{"compound": "SnGeBi4Te8", "system": "Sb substituting for Bi (site 1 of 2) in a sheet, 12.5% Sb", "method": "HSE06 hybrid DFT", "calculated widest gap near the Fermi level [eV]": 1.000, "calculated gap between filled and empty levels [eV]": 1.000}
{"compound": "Co5InRhNi", "space_group": "Pm, No. 6", "method": "HSE12s", "density of states within about 0.4 eV of the Fermi level [states/eV per atom]": 0.247, "spin polarisation near the Fermi level [%]": -15.22, "largest spin moment on one atom [μB]": 2.468}
{"compound": "Nb3V5", "space_group": "Cmmm, No. 65", "method": "r²SCAN+D3(BJ)-ATM", "volume [Å³/atom]": 14.9}
{"compound": "NaBiZr2O6", "space_group": "R3, No. 146", "system": "Sn_Bi, 1 out of 4", "method": "DD-PBE0", "remark": "doubtful", "calculated widest gap near the Fermi level [eV]": 1.786}
{"compound": "TiNb4 (100)", "space_group": "C2/m, No. 12", "system": "6.7 Å thick film", "method": "HSE06 hybrid DFT", "density of states within about 0.2 eV of the Fermi level [states/eV per atom]": 0.859}
{"compound": "Zr4GeC2As", "space_group": "P-6m2", "system": "(11-20) surface, 6.7 Å film", "method": "DFT (PBEsol)", "density of states within about 0.2 eV of the Fermi level [states/eV per atom]": 0.504}
{"compound": "Zr2Rh3Si", "space_group": "R-3m, No. 166", "system": "Rh_Si^{0}, 24-site supercell, all Δμ = 0 relative to the elemental phases", "method": "DFT (PBEsol)", "formation energy [eV]": 1.92}
{"compound": "Ba3Sn2O7", "space_group": "I4/mmm", "system": "V substituting for Sn, 1 in 4", "method": "r²SCAN-L", "remark": "doubtful: it includes the strain energy of another functional's geometry", "substitution energy [eV]": -2.29}